When one adsorbed Pt atom on an Rh(110) substrate is calculated with DFT (PBEsol) (remark: the same calculation in r2SCAN+rVV10 missed its lab check on metal adatoms), the adatom adsorption energy, E_ads = E(slab+atom) − E(slab) − E(atom) is -6.299 eV.

We ran ωB97M-V//ωB97X-D3(BJ) on the gas-phase dissociation MgCp(OSiMe3) → MgCp + OSiMe3 (remark: not checked against measurements) and found that its 0 K bond dissociation energy is 5.06 eV.